1. N_O in amorphous In-Zn oxide (In:Zn = 5:1), site: O, original bonds: O–In 2.06 Å, O–In 2.13 Å, O–In 2.24 Å: DD-PBE0 (remark: a learned potential made the glass; not checked against measurements, and a related check on crystals missed; a single hole may be bound too weakly; one site in one model; includes a lasting rearrangement of the glass) correlation energy U including structural relaxation -0.07 eV
2. oxygen vacancy near the Si2N2O/Si(001) interface, interface 2, depth 2.3 Å into a-Si2N2O, 2 silicon neighbors: TASK (remark: one site in one model; includes a wider rearrangement of the stack; the same calculation in HSE06 missed its lab check) effective correlation energy U_eff at charge state +1 -1.28 eV